Si: silicon with 3 Si added, structure 0ebe07 / PBEsol / E − E_initial: 0.07 eV